First-principles data

Li2WO4-IV (C2/c), temperature: 300; r²SCAN; r2SCAN-BTE phonon thermal conductivity at 300 K, maximised over all directions: 3.98 W/(m·K); direction-averaged phonon thermal conductivity of the isotopically pure crystal at 300 K from the Boltzmann transport equation with r2SCAN: 3.20 W/(m·K); four-phonon contribution to the total scattering rate of heat-carrying phonons at 300 K (BTE, r2SCAN): 10 %; mean free path above which phonons carry half of the heat at 300 K (Boltzmann transport, r²SCAN): 17.3 nm; lattice contribution to the thermal conductivity along a at 300 K (Boltzmann transport, r2SCAN functional): 3.86 W/(m·K); κ_lat,b (300 K, BTE, r2SCAN): 2.29 W/(m·K)